Computed values

| compound | case | method | remark | Hf 4f7/2 core ionization energy (relative to the vacuum level of the surface with no adsorbate, calibrated using one experimental peak) [eV] |
|---|---|---|---|---|
| α-cristobalite SiO2(101) with 4.9 single silanols per nm² | Hf atom (in Cl2Hf; bonded to 2 Cl, and to 2 O of the surface) of the adsorbed product of the step O-HfCl3* + H → O-HfCl2* + HCl (earlier: HfCl4 binds at O-H and loses Cl as HCl), coverage 0.61 per nm² | HSE06 ΔSCF on r2SCAN+rVV10 geometries | its lab check passed, but had no case like this; its calibration, in a metal, may not carry over; the product may have lower forms; about the mean of a spin-split line; less sure for a transition metal in a compound | 22.15 |
| clean α-Al2O3(1-102) | Hf atom (bonded to 4 Cl, and to 2 O of the surface) of intact adsorbed HfCl4, surface concentration Γ = 0.82 nm⁻² | PBEsol ΔSCF on r2SCAN+rVV10 geometries | its lab check passed, but had no case like this; its calibration, in a metal, may not carry over; less sure for a transition metal in a compound | 21.97 |
| clean m-HfO2(001) | surface Hf atom (bonded to 6 O; 0.9 Å below the adsorbate-free surface's top heavy atom) beside intact adsorbed SiF4, surface concentration Γ = 0.95 nm⁻² | r2SCAN ΔSCF on r2SCAN+rVV10 geometries | its lab check passed, but had no case like this; the surface is metastable, as it has a lower form; its calibration, in a metal, may not carry over; at best metastable, as a reacted form is lower; a bond of the surface opens; less sure for a transition metal in a compound | 22.24 |
| hydroxyl-covered monoclinic ZrO2(-111) with a bridging OH density of 4.5 × 10¹⁴ cm⁻² | Hf atom (bonded to 6 C and 2 Cl, and to 2 O of the surface) of intact adsorbed HfCp2Cl2, surface concentration Γ = 0.75 nm⁻² | r2SCAN ΔSCF on r2SCAN+rVV10 geometries | its lab check passed, but had no case like this; partly dissociated, with a bond stretched by over 18%; its calibration, in a metal, may not carry over; at best metastable, as a reacted form is lower; a bond of the surface opens; less sure for a transition metal in a compound | 21.24 |
| bare 4H-SiC(11-20) | Hf atom (bonded to 4 Cl, and to C of the surface) of intact adsorbed HfCl4, coverage 0.93 per nm² | PBEsol ΔSCF on r2SCAN+rVV10 geometries | its lab check passed, but had no case like this; its calibration, in a metal, may not carry over; less sure, as electrons probably drifted into a level that the hole pulls down; less sure for a transition metal in a compound | 22.20 |